Calculated properties

We ran rSCAN on CdMg3Zn2O6 (space group Cm, no. 8) (remark: doubtful: it includes the strain energy of another functional's geometry) and found that its energy of mixing from CdZn5O6 and CdMg5O6 in the Cm structure is -3.962 meV/atom.